AlN (wurtzite), Zn content 25% and Hf content 25% of cation sites, stress-free, one quasi-random Al24Zn12Hf12N48 cell by HSE06 (remark: the same calculation in r2SCAN+rVV10 missed its lab check) -> ordinary component of the high-frequency dielectric tensor, E ⊥ c 5.14, ε∞ (E ∥ c) 5.37
polar orthorhombic (Pca21) Hf0.5Zr0.5O2 with Ca on 3.12% of the cation sites and compensating vacancies on 1.56% of the O sites, (111) film at +1% biaxial strain, one quasi-random Zr16Hf15CaO63 cell, single domain, axis 1 the long one and 3 along the polarization as counted from fluorite by r2SCAN+rVV10 -> clamped-ion contribution to the piezoelectric constant e33 0.59 C/m2, ion-relaxation contribution to e33 -1.85 C/m2, clamped-ion elastic stiffness constant c33 421 GPa
the gas-phase dissociative electron attachment e⁻ + CHF2CF2CH2F → CHF2CF2CH2 + F⁻, parent molecule: 1,1,2,2,3-pentafluoropropane by CCSD(T)//ωB97X-D3(BJ) (remark: not checked against measurements) -> thermodynamic energy threshold E_thr at 0 K 1.32 eV
electron-attachment-induced cleavage of vapor-phase SiH3(NCO) into neutral SiH2(NCO) and the atomic hydrogen anion by ωB97M-V//ωB97X-D3(BJ) (remark: not checked against measurements) -> thermodynamic energy threshold E_thr at 0 K 3.17 eV
reaction between H2O2 and Zn(OH)(OSn(OH)3)(H2O)2 in water yielding Zn(OH)(OOH)(H2O)2 and Sn(OH)4, undissociated molecules at 1 mol/L in pure water, no explicit solvent by ωB97M-V/SMD//B3LYP-D4 (remark: checked against only a few measurements) -> free-energy change ΔG from reactants to products at 25 °C 2.2 kJ mol⁻¹, electronic energy of reaction 27.3 kJ mol⁻¹
magnesium impurity at the CSL Σ5 (210)[001] symmetric tilt boundary in fcc rhodium, substituting for Rh 1.8 Å from the boundary plane, one solute atom per 0.81 nm² by r2SCAN (remark: this method missed its lab check) -> segregation energy ΔE_seg from a bulk Rh substitutional site (negative if bound) -0.31 eV
OH-terminated α-cristobalite SiO2(101), 4.9 single SiOH/nm², reaction O-HfCl(OH)2* + H2O → O-Hf(OH)3* + HCl (co-reactant's ligand exchange; following O-H* + HfCl4 → O-HfCl3* + HCl and then O-HfCl3* + H2O → O-HfCl2(OH)* + HCl and then O-HfCl2(OH)* + H2O → O-HfCl(OH)2* + HCl; the grafted Hf is bonded to one O and one OH of the surface), 1.63 nm² cell by transition-state theory on HSE06-D3(BJ)//r2SCAN+rVV10 (remark: r2SCAN+rVV10 missed its lab check on barriers; the products lie above the transition state; the saddle may be that of another motion) -> decadic logarithm of the rate per available site in 1/s, from the gas phase over the barrier, at 1 Torr and 100 °C 1.1, decadic logarithm of the rate per available site in 1/s, from the gas phase over the barrier, at 1 Torr and 200 °C 1.4, decadic logarithm of the rate per available site in 1/s, from the gas phase over the barrier, at 1 Torr and 300 °C 1.6, decadic logarithm of the rate per available site in 1/s, from the gas phase over the barrier, at 1 Torr and 400 °C 1.8, log10 of the rate coefficient in s⁻¹ for crossing the barrier out of the adsorbed state at 100 °C 2.9, log10 of the rate coefficient in s⁻¹ for crossing the barrier out of the adsorbed state at 200 °C 5.0
gaseous SiCpF, name: (cyclopentadienyl)fluorosilicon by PBE0-D3(BJ)//ωB97X-D3(BJ) (remark: not checked against measurements) -> IP_vert 8.96 eV, IE_ad 8.09 eV